Computed values

DFT-PBEsol gives Fe6CoNi5 (P4/mmm) (+3% biaxial strain in the (001) plane) an a of 3.609 Å, a c-axis length of 10.16 Å, a mass per unit volume of 8.628 g/cc, a nearest-neighbor distance averaged over all atoms of 2.470 Å, a shortest Fe–X distance (X in the first shell) of 2.460 Å and a longest Fe–neighbour distance in the first coordination sphere of 2.552 Å. DFT (LDA) predicts that ordered Mg0.875Zn0.125O (Cmmm) (-0.75% uniaxial deformation along [100]) has an a of 5.854 Å, a b-axis lattice constant of 11.80 Å, a c-axis length of 4.178 Å, a mass per unit volume of 4.181 g/cc, a nearest-neighbor distance averaged over all atoms of 2.072 Å and a shortest O–X distance (X in the first shell) of 2.066 Å.